DFT results

At the r2SCAN+D3(BJ) level, a free-standing 2D crystal of Mo4S5Se2Te [Pm] (1L) shows a cleavage energy of 0.44 J m-2.
At the DFT (PBEsol) level, an As atom occupying a Cu lattice site in cupric molybdate-III [P-1] (1 in every 4 substituted) (remark: not the ground state) shows a substitution energy E_sub of -1.19 eV.
According to hybrid DFT (HSE06), a neutral Al-on-Ta antisite defect in HfTaAl4 [F-43m] (24-atom host supercell) has a density of states within about 0.4 eV of the Fermi energy of 0.331 states/eV per atom.
At the DFT (PBEsol) level, BaLa2SnO6 [P21/c] shows a mean atomic volume of 16.0 Å³/atom.
At the PET-MAD-S 1.6 (machine-learned potential) level, a P atom occupying a Se lattice site (site 1 of 6) in NbMo3Se6Te2 [P1] (1 in every 12 substituted) (remark: doubtful: it includes the strain energy of another functional's geometry) shows a substitution energy E_sub of 0.96 eV.
According to MACE-MPA-0 (machine-learned potential), the (110) surface of Ni4AgAl5 [P4/mmm] (6.1 Å thick film) has a surface formation energy of 1.36 J m-2.
According to PBEsol+DMFT, a slab cut parallel to the (0001) plane of TaNi3 (thickness ≈ 13 Å) has a largest long-lived d-shell local moment in the paramagnetic state of 0.032 μ_B, a maximum equal-time d-shell moment of 1.038 μ_B and a quasiparticle mass enhancement 1/Z of 1.152.
At the hybrid DFT (HSE06) level, the (11-20) surface of LaPtSbO6 [P312] (10.5 Å thick film) shows a nearest-neighbor distance averaged over all atoms of 1.988 Å, a z_max − z_min of the slab's atomic positions of 9.765 Å and a shortest interatomic distance of 1.869 Å.
At the r2SCAN+D3(BJ) level, CdSbO2F [P21/m] shows a conduction-band effective mass of 1.18 m₀.
According to rMS-RPBEl, the (001) surface of Ti2Rh3 [I4/mmm] (14.9 Å thick film) (remark: doubtful: it includes the strain energy of another functional's geometry) has a surface formation energy of 1.66 J m-2.
At the rVV10 level, a neutral Se monovacancy (site 9 of 9) in Hf4SnSe9Te [Cm] (30-atom host supercell) shows a density of states within about 0.4 eV of the Fermi energy of 0.180 states/eV per atom.
According to DFT (PBEsol), a neutral interstitial B atom in La3W2N6 [I4/mmm] (33-atom host supercell) has a density of states within about 0.4 eV of the Fermi energy of 0.285 states/eV per atom.